r2SCAN + SOC + Boltzmann transport with a constant relaxation time run on CsCl-type ZnLu, relaxed using the r2SCAN functional (remark: the same calculation in r2SCAN missed its lab check on Hall coefficients for a constant mean free path; the mean Hall coefficient's sign depends on the scattering that is assumed) finished: low-field Hall coefficient R0 at T = 295 K = 1.06 ×10⁻¹⁰ m³/C
LAK + Boltzmann transport with a constant mean free path run on CoLaGe₃ (space group #107), relaxed using the r2SCAN functional (remark: the same calculation in r2SCAN missed its lab check) finished: ordinary Hall effect (OHE) coefficient in a weak a-axis magnetic field at 295 K (negative for electrons) = 0.419 ×10⁻¹⁰ m³/C, low-field ordinary Hall coefficient RH at 295 K for B ∥ c = 1.04 ×10⁻¹⁰ m³/C, orientation-averaged normal Hall coefficient at 295 K (low field, negative for n-type conduction) = 0.626 ×10⁻¹⁰ m³/C
r2SCAN + SOC + Boltzmann transport with a constant relaxation time run on Ru₂La₅ (space group #15), r2SCAN-optimized geometry with lattice parameters b < c < a (remark: the same calculation in r2SCAN missed its lab check on Hall coefficients for a constant mean free path) finished: orientation-averaged normal Hall coefficient at 295 K (low field, negative for n-type conduction) = -0.538 ×10⁻¹⁰ m³/C
r2SCAN + Boltzmann transport with a constant mean free path run on Hf₂Ge (space group #140), relaxed using the r2SCAN functional (remark: this method missed its lab check; so anisotropic that a polycrystal's value can lie far from the mean) finished: ordinary Hall effect (OHE) coefficient in a weak a-axis magnetic field at 295 K (negative for electrons) = 2.96 ×10⁻¹⁰ m³/C, low-field ordinary Hall coefficient RH at 295 K for B ∥ c = 12.0 ×10⁻¹⁰ m³/C, orientation-averaged normal Hall coefficient at 295 K (low field, negative for n-type conduction) = 5.97 ×10⁻¹⁰ m³/C
r2SCAN + Boltzmann transport with electron-phonon scattering run on ZnZr₂ (space group #139) (remark: this method missed its lab check on Hall coefficients for a constant mean free path; the lattice has imaginary phonons at 295 K in one or more functionals) finished: ordinary Hall effect (OHE) coefficient in a weak a-axis magnetic field at 295 K (negative for electrons) = -3.01 ×10⁻¹⁰ m³/C, low-field ordinary Hall coefficient RH at 295 K for B ∥ c = -3.17 ×10⁻¹⁰ m³/C, orientation-averaged normal Hall coefficient at 295 K (low field, negative for n-type conduction) = -3.06 ×10⁻¹⁰ m³/C, phonon-limited μH at 295 K (from directional averages) = 5.4 cm²/Vs
r2SCAN + Boltzmann transport with a constant relaxation time run on Pt₃Nb₅O (space group #193), relaxed using the r2SCAN functional (remark: this method missed its lab check on Hall coefficients for a constant mean free path; the mean Hall coefficient's sign depends on the scattering that is assumed; may not be converged; so anisotropic that a polycrystal's value can lie far from the mean) finished: ordinary Hall effect (OHE) coefficient in a weak a-axis magnetic field at 295 K (negative for electrons) = -0.674 ×10⁻¹⁰ m³/C, low-field ordinary Hall coefficient RH at 295 K for B ∥ c = -0.821 ×10⁻¹⁰ m³/C, orientation-averaged normal Hall coefficient at 295 K (low field, negative for n-type conduction) = -0.723 ×10⁻¹⁰ m³/C
LAK + Boltzmann transport with a constant mean free path run on RhTi₂ (space group #139), relaxed using the r2SCAN functional (remark: the same calculation in r2SCAN missed its lab check) finished: ordinary Hall effect (OHE) coefficient in a weak a-axis magnetic field at 295 K (negative for electrons) = -1.07 ×10⁻¹⁰ m³/C, low-field ordinary Hall coefficient RH at 295 K for B ∥ c = 4.55 ×10⁻¹⁰ m³/C, orientation-averaged normal Hall coefficient at 295 K (low field, negative for n-type conduction) = 0.805 ×10⁻¹⁰ m³/C
PBEsol + Boltzmann transport with a constant mean free path run on Ga₂Rh₅As (space group #55), r2SCAN-relaxed structure, c < a < b (remark: the same calculation in r2SCAN missed its lab check) finished: ordinary Hall effect (OHE) coefficient in a weak a-axis magnetic field at 295 K (negative for electrons) = 0.839 ×10⁻¹⁰ m³/C, low-field ordinary Hall constant at 295 K for a field applied along the b direction (positive if hole-like) = 0.441 ×10⁻¹⁰ m³/C, low-field ordinary Hall coefficient RH at 295 K for B ∥ c = 0.642 ×10⁻¹⁰ m³/C, orientation-averaged normal Hall coefficient at 295 K (low field, negative for n-type conduction) = 0.641 ×10⁻¹⁰ m³/C
HSE06 + Boltzmann transport with a constant relaxation time run on Pt₇Li (space group #225), relaxed using the r2SCAN functional (remark: the same calculation in r2SCAN missed its lab check on Hall coefficients for a constant mean free path; the mean Hall coefficient's sign depends on the scattering that is assumed) finished: low-field Hall coefficient R0 at T = 295 K = -0.636 ×10⁻¹⁰ m³/C
r2SCAN + Boltzmann transport with a constant mean free path run on Cd₄Pt₂Sr (space group #136), relaxed using the r2SCAN functional (remark: this method missed its lab check; a component's sign depends on the scattering that is assumed; the bands' parts of the mean Hall coefficient nearly cancel, so unequal scattering could change even its sign) finished: ordinary Hall effect (OHE) coefficient in a weak a-axis magnetic field at 295 K (negative for electrons) = 0.571 ×10⁻¹⁰ m³/C, low-field ordinary Hall coefficient RH at 295 K for B ∥ c = -0.163 ×10⁻¹⁰ m³/C, orientation-averaged normal Hall coefficient at 295 K (low field, negative for n-type conduction) = 0.326 ×10⁻¹⁰ m³/C
HSE06 + Boltzmann transport with a constant mean free path run on dimolybdenum carbide (space group #60), r2SCAN-relaxed structure, a < c < b (remark: the same calculation in r2SCAN missed its lab check) finished: ordinary Hall effect (OHE) coefficient in a weak a-axis magnetic field at 295 K (negative for electrons) = -3.50 ×10⁻¹⁰ m³/C, low-field ordinary Hall constant at 295 K for a field applied along the b direction (positive if hole-like) = 1.20 ×10⁻¹⁰ m³/C, low-field ordinary Hall coefficient RH at 295 K for B ∥ c = -0.861 ×10⁻¹⁰ m³/C, orientation-averaged normal Hall coefficient at 295 K (low field, negative for n-type conduction) = -1.05 ×10⁻¹⁰ m³/C
PBEsol + Boltzmann transport with a constant relaxation time run on IrLuSi (space group #62), r2SCAN-relaxed structure, b < a < c (remark: the same calculation in r2SCAN missed its lab check on Hall coefficients for a constant mean free path; the mean Hall coefficient's sign depends on the scattering that is assumed) finished: ordinary Hall effect (OHE) coefficient in a weak a-axis magnetic field at 295 K (negative for electrons) = 3.59 ×10⁻¹⁰ m³/C, low-field ordinary Hall constant at 295 K for a field applied along the b direction (positive if hole-like) = 1.03 ×10⁻¹⁰ m³/C, low-field ordinary Hall coefficient RH at 295 K for B ∥ c = -3.31 ×10⁻¹⁰ m³/C, orientation-averaged normal Hall coefficient at 295 K (low field, negative for n-type conduction) = 0.437 ×10⁻¹⁰ m³/C
r2SCAN + Boltzmann transport with a constant mean free path run on Rh₆ScP₄ (space group #174), relaxed using the r2SCAN functional (remark: this method missed its lab check; so anisotropic that a polycrystal's value can lie far from the mean) finished: ordinary Hall effect (OHE) coefficient in a weak a-axis magnetic field at 295 K (negative for electrons) = -5.18 ×10⁻¹⁰ m³/C, low-field ordinary Hall coefficient RH at 295 K for B ∥ c = -1.79 ×10⁻¹⁰ m³/C, orientation-averaged normal Hall coefficient at 295 K (low field, negative for n-type conduction) = -4.05 ×10⁻¹⁰ m³/C
RPBE + Boltzmann transport with electron-phonon scattering run on LuSi (space group Cmcm), axes c < a < b (remark: the same calculation in r2SCAN missed its lab check on Hall coefficients for a constant mean free path; so anisotropic that a polycrystal's value can lie far from the mean) finished: ordinary Hall effect (OHE) coefficient in a weak a-axis magnetic field at 295 K (negative for electrons) = 0.614 ×10⁻¹⁰ m³/C, low-field ordinary Hall constant at 295 K for a field applied along the b direction (positive if hole-like) = 2.21 ×10⁻¹⁰ m³/C, low-field ordinary Hall coefficient RH at 295 K for B ∥ c = 7.00 ×10⁻¹⁰ m³/C, orientation-averaged normal Hall coefficient at 295 K (low field, negative for n-type conduction) = 3.27 ×10⁻¹⁰ m³/C, phonon-limited μH at 295 K (from directional averages) = 16 cm²/Vs
HSE06 + Boltzmann transport with a constant relaxation time run on WHfSi (space group #62), r2SCAN-relaxed structure, b < a < c (remark: the same calculation in r2SCAN missed its lab check on Hall coefficients for a constant mean free path; a component's sign depends on the scattering that is assumed) finished: ordinary Hall effect (OHE) coefficient in a weak a-axis magnetic field at 295 K (negative for electrons) = -1.39 ×10⁻¹⁰ m³/C, low-field ordinary Hall constant at 295 K for a field applied along the b direction (positive if hole-like) = -6.93 ×10⁻¹⁰ m³/C, low-field ordinary Hall coefficient RH at 295 K for B ∥ c = 1.48 ×10⁻¹⁰ m³/C, orientation-averaged normal Hall coefficient at 295 K (low field, negative for n-type conduction) = -2.28 ×10⁻¹⁰ m³/C
LAK + Boltzmann transport with a constant mean free path run on monoclinic Nb₆C₅, r2SCAN-relaxed structure, c < a < b (remark: the same calculation in r2SCAN missed its lab check) finished: orientation-averaged normal Hall coefficient at 295 K (low field, negative for n-type conduction) = -2.95 ×10⁻¹⁰ m³/C